DFT results

## AlGa₅P₄As₂ (P3m1, #156), neutral Ga_P (site 4 of 4), 36-atom supercell
PBE results
mean radial shift ⟨Δr⟩ of the defect's first neighbours (negative if inward): 0.075 Å
greatest distance moved by any host atom: 0.089 Å

## Cd2ZnS2Se (I-4m2), neutral Se vacancy, 30-atom cell
r2SCAN results
mean radial shift ⟨Δr⟩ of the defect's first neighbours (negative if inward): -0.503 Å
greatest distance moved by any host atom: 0.510 Å

## hafnium zirconate (P4̄m2, #115), neutral v_Hf, biaxially strained by +2.4% in the (001) plane, cell of 48 atoms
LDA results
mean radial shift ⟨Δr⟩ of the defect's first neighbours (negative if inward): 0.104 Å
greatest distance moved by any host atom: 0.253 Å

## In₈TeSSe₆ (P3m1, #156), neutral v_In (site 4 of 8), 48-atom supercell
r2SCAN+D3(BJ) results
mean radial shift ⟨Δr⟩ of the defect's first neighbours (negative if inward): -0.736 Å
greatest distance moved by any host atom: 2.104 Å